HSE06+SOC predicts that electron transport in Ba3SrN2F2 (space group Cm) has a Seebeck coefficient at 900 K (doping 1e+18 per cm³) of -672 μV/K, a Seebeck coefficient at 900 K (doping 1e+19 per cm³) of -474 μV/K, a Seebeck coefficient at 900 K (doping 1e+20 per cm³) of -279 μV/K and a Seebeck coefficient at 900 K (doping 1e+21 per cm³) of -106 μV/K.

HSE06+SOC gives hole transport in C3H12NNaO8P2 (space group P-1) (remark: The holes are so heavy that they may hop rather than move in bands, which the calculation assumes) a Seebeck coefficient at 900 K (doping 1e+18 per cm³) of 734 μV/K, a Seebeck coefficient at 900 K (doping 1e+19 per cm³) of 536 μV/K, a Seebeck coefficient at 900 K (doping 1e+20 per cm³) of 336 μV/K and a Seebeck coefficient at 900 K (doping 1e+21 per cm³) of 124 μV/K.

r2SCAN+SOC predicts that electron transport in hexagonal Rb3Sb (remark: The undoped crystal's own electrons and holes change the coefficient by 10 μV/K or more up to 10¹⁸ per cm³ at 600 K and up to 10¹⁹ at 900 K, and the second set's often at heavier doping and lower temperature too. Those values hang on the gap, and on giving electrons and holes the same relaxation time. r2SCAN usually makes a gap too narrow. HSE06 gives these bands a gap of 0.59 eV) has a Seebeck coefficient at 900 K (doping 1e+18 per cm³) of -213 μV/K, a Seebeck coefficient at 900 K (doping 1e+19 per cm³) of -193 μV/K and a Seebeck coefficient at 900 K (doping 1e+20 per cm³) of -90 μV/K.

r2SCAN+SOC predicts that electron transport in TlAgI2 (space group I4/mcm) has a Seebeck coefficient at 900 K (doping 1e+18 per cm³) of -562 μV/K, a Seebeck coefficient at 900 K (doping 1e+19 per cm³) of -366 μV/K and a Seebeck coefficient at 900 K (doping 1e+20 per cm³) of -180 μV/K.

HSE06+SOC predicts that electrons in In2Te2Se (space group Cc) has a Seebeck coefficient at 900 K (doping 1e+18 per cm³) of -469 μV/K, a Seebeck coefficient at 900 K (doping 1e+19 per cm³) of -287 μV/K and a Seebeck coefficient at 900 K (doping 1e+20 per cm³) of -181 μV/K.

HSE06+SOC gives hole transport in BiS2 (space group C2/m) a Seebeck coefficient at 900 K (doping 1e+18 per cm³) of 786 μV/K, a Seebeck coefficient at 900 K (doping 1e+19 per cm³) of 594 μV/K, a Seebeck coefficient at 900 K (doping 1e+20 per cm³) of 396 μV/K and a Seebeck coefficient at 900 K (doping 1e+21 per cm³) of 201 μV/K.

r2SCAN+SOC predicts that electron transport in Li2UMo2O10 (space group P-1) (remark: The electrons are so heavy that they may hop rather than move in bands, which the calculation assumes) has a Seebeck coefficient at 900 K (doping 1e+18 per cm³) of -822 μV/K, a Seebeck coefficient at 900 K (doping 1e+19 per cm³) of -623 μV/K, a Seebeck coefficient at 900 K (doping 1e+20 per cm³) of -424 μV/K and a Seebeck coefficient at 900 K (doping 1e+21 per cm³) of -225 μV/K.

r2SCAN+SOC predicts that electrons in ZnInPS (space group R3m) has a Seebeck coefficient at 900 K (doping 1e+18 per cm³) of -407 μV/K, a Seebeck coefficient at 900 K (doping 1e+19 per cm³) of -218 μV/K and a Seebeck coefficient at 900 K (doping 1e+20 per cm³) of -83 μV/K.

r2SCAN+SOC predicts that electron transport in PtN2S2 (space group C2/m) has a Seebeck coefficient at 900 K (doping 1e+18 per cm³) of -825 μV/K, a Seebeck coefficient at 900 K (doping 1e+19 per cm³) of -626 μV/K, a Seebeck coefficient at 900 K (doping 1e+20 per cm³) of -428 μV/K and a Seebeck coefficient at 900 K (doping 1e+21 per cm³) of -229 μV/K.

HSE06+SOC predicts that electron transport in BiMgO3 (space group R3) has a Seebeck coefficient at 900 K (doping 1e+18 per cm³) of -657 μV/K, a Seebeck coefficient at 900 K (doping 1e+19 per cm³) of -459 μV/K, a Seebeck coefficient at 900 K (doping 1e+20 per cm³) of -265 μV/K and a Seebeck coefficient at 900 K (doping 1e+21 per cm³) of -103 μV/K.

HSE06+SOC gives hole transport in TaVO5 (space group P4/n) a Seebeck coefficient at 900 K (doping 1e+18 per cm³) of 835 μV/K, a Seebeck coefficient at 900 K (doping 1e+19 per cm³) of 637 μV/K, a Seebeck coefficient at 900 K (doping 1e+20 per cm³) of 439 μV/K and a Seebeck coefficient at 900 K (doping 1e+21 per cm³) of 241 μV/K.

r2SCAN+SOC predicts that electrons in CaMgGe2O6 (space group C2/c) has a Seebeck coefficient at 900 K (doping 1e+18 per cm³) of -524 μV/K, a Seebeck coefficient at 900 K (doping 1e+19 per cm³) of -327 μV/K and a Seebeck coefficient at 900 K (doping 1e+20 per cm³) of -148 μV/K.

r2SCAN+SOC predicts that holes in ZnTe (space group P6422) (remark: The undoped crystal's own electrons and holes change the coefficient by 10 μV/K or more up to 10¹⁸ per cm³ at 900 K, and the second set's often at heavier doping and lower temperature too. Those values hang on the gap, and on giving electrons and holes the same relaxation time. r2SCAN usually makes a gap too narrow. HSE06 gives these bands a gap of 1.28 eV) has a Seebeck coefficient at 900 K (doping 1e+18 per cm³) of 534 μV/K, a Seebeck coefficient at 900 K (doping 1e+19 per cm³) of 382 μV/K, a Seebeck coefficient at 900 K (doping 1e+20 per cm³) of 194 μV/K and a Seebeck coefficient at 900 K (doping 1e+21 per cm³) of 58 μV/K.

HSE06+SOC gives electrons in BaMgSiS4 (space group P21/m) a Seebeck coefficient at 900 K (doping 1e+18 per cm³) of -746 μV/K, a Seebeck coefficient at 900 K (doping 1e+19 per cm³) of -548 μV/K, a Seebeck coefficient at 900 K (doping 1e+20 per cm³) of -350 μV/K and a Seebeck coefficient at 900 K (doping 1e+21 per cm³) of -159 μV/K.

r2SCAN+SOC predicts that hole transport in trirutile-type MgTa2O6 has a Seebeck coefficient at 900 K (doping 1e+18 per cm³) of 721 μV/K, a Seebeck coefficient at 900 K (doping 1e+19 per cm³) of 523 μV/K, a Seebeck coefficient at 900 K (doping 1e+20 per cm³) of 326 μV/K and a Seebeck coefficient at 900 K (doping 1e+21 per cm³) of 146 μV/K.

r2SCAN+SOC gives electron transport in ZnBeSe2 (space group Pmn21) a Seebeck coefficient at 900 K (doping 1e+18 per cm³) of -676 μV/K, a Seebeck coefficient at 900 K (doping 1e+19 per cm³) of -481 μV/K, a Seebeck coefficient at 900 K (doping 1e+20 per cm³) of -304 μV/K and a Seebeck coefficient at 900 K (doping 1e+21 per cm³) of -147 μV/K.

r2SCAN+SOC predicts that hole transport in CaSn(PO4)2 (space group C2/m) has a Seebeck coefficient at 900 K (doping 1e+18 per cm³) of 780 μV/K, a Seebeck coefficient at 900 K (doping 1e+19 per cm³) of 581 μV/K, a Seebeck coefficient at 900 K (doping 1e+20 per cm³) of 383 μV/K and a Seebeck coefficient at 900 K (doping 1e+21 per cm³) of 184 μV/K.

HSE06+SOC gives holes in Cs2AgTaS4 (space group Fddd) a Seebeck coefficient at 900 K (doping 1e+18 per cm³) of 784 μV/K, a Seebeck coefficient at 900 K (doping 1e+19 per cm³) of 586 μV/K, a Seebeck coefficient at 900 K (doping 1e+20 per cm³) of 388 μV/K and a Seebeck coefficient at 900 K (doping 1e+21 per cm³) of 191 μV/K.

r2SCAN+SOC gives electron transport in Ba4ZrN4 (space group P-1) a Seebeck coefficient at 900 K (doping 1e+18 per cm³) of -652 μV/K, a Seebeck coefficient at 900 K (doping 1e+19 per cm³) of -458 μV/K, a Seebeck coefficient at 900 K (doping 1e+20 per cm³) of -264 μV/K and a Seebeck coefficient at 900 K (doping 1e+21 per cm³) of -102 μV/K.

HSE06+SOC predicts that electron transport in Ba3Ti2O7 (space group Fmm2) has a Seebeck coefficient at 900 K (doping 1e+18 per cm³) of -701 μV/K, a Seebeck coefficient at 900 K (doping 1e+19 per cm³) of -503 μV/K, a Seebeck coefficient at 900 K (doping 1e+20 per cm³) of -306 μV/K and a Seebeck coefficient at 900 K (doping 1e+21 per cm³) of -121 μV/K.

HSE06+SOC predicts that electrons in Bi2Te2S (space group P21/m) has a Seebeck coefficient at 900 K (doping 1e+18 per cm³) of -176 μV/K, a Seebeck coefficient at 900 K (doping 1e+19 per cm³) of -185 μV/K, a Seebeck coefficient at 900 K (doping 1e+20 per cm³) of -200 μV/K and a Seebeck coefficient at 900 K (doping 1e+21 per cm³) of -70 μV/K.

HSE06+SOC gives hole transport in InB5O8(OH)2 (space group C2) (remark: The holes are so heavy that they may hop rather than move in bands, which the calculation assumes) a Seebeck coefficient at 900 K (doping 1e+18 per cm³) of 861 μV/K, a Seebeck coefficient at 900 K (doping 1e+19 per cm³) of 663 μV/K, a Seebeck coefficient at 900 K (doping 1e+20 per cm³) of 465 μV/K and a Seebeck coefficient at 900 K (doping 1e+21 per cm³) of 266 μV/K.

r2SCAN+SOC predicts that electron transport in HfZr2Ni4Sb4 (space group I-42m) (remark: The undoped crystal's own electrons and holes change the coefficient by 10 μV/K or more up to 10¹⁸ per cm³ at 600 K and up to 10¹⁹ at 900 K, and the second set's often at heavier doping and lower temperature too. Those values hang on the gap, and on giving electrons and holes the same relaxation time. HSE06 gives these bands a gap of 0.82 eV) has a Seebeck coefficient at 900 K (doping 1e+18 per cm³) of -206 μV/K, a Seebeck coefficient at 900 K (doping 1e+19 per cm³) of -426 μV/K, a Seebeck coefficient at 900 K (doping 1e+20 per cm³) of -326 μV/K and a Seebeck coefficient at 900 K (doping 1e+21 per cm³) of -146 μV/K.

HSE06+SOC predicts that electrons in La3Ga5SnO14 (space group P321) has a Seebeck coefficient at 900 K (doping 1e+18 per cm³) of -522 μV/K, a Seebeck coefficient at 900 K (doping 1e+19 per cm³) of -326 μV/K and a Seebeck coefficient at 900 K (doping 1e+20 per cm³) of -146 μV/K.